DFT results

[MACE-MPA-0 (machine-learned potential)] ordered Sn0.8Ge0.2Se (R-3m, rhombohedral): GH = 21.24 GPa, VRH Young's modulus = 55.77 GPa, elastic stiffness constant C11 = 76.25 GPa, elastic stiffness constant C12 = 29.02 GPa, elastic stiffness constant C13 = 42.52 GPa, elastic stiffness constant C33 = 67.41 GPa
[PBEsol] wurtzite BAs (P63mc): GH = 129.7 GPa, VRH Young's modulus = 297.9 GPa, elastic stiffness constant C11 = 332.0 GPa, elastic stiffness constant C12 = 59.16 GPa, elastic stiffness constant C13 = 28.40 GPa, elastic stiffness constant C33 = 375.4 GPa [measured: BAs (cubic, F-43m): Young's modulus = 388 GPa (single crystal); BAs (zincblende, F-43m): shear modulus = 128 GPa (single crystal, averaged)]
[PET-OMat-S (machine-learned potential)] monoclinic Ga2Se3, (010)-plane biaxial strain: +1.5%: ΔE vs. the undeformed cell = 2.695 meV atom⁻¹, average of the two in-plane principal stresses (tension taken as positive) = 1.050 GPa
[PBEsol] W4Rh (I4/mmm): ρλ figure of merit for basal-plane transport = 6.512 10⁻¹⁶ Ω m², ρλ along the c-axis = 9.880 10⁻¹⁶ Ω m², νH = 0.380, isotropic aggregate VP = 4.756 km s⁻¹, polycrystalline transverse sound velocity = 2.090 km s⁻¹, θD from elastic constants = 282.4 K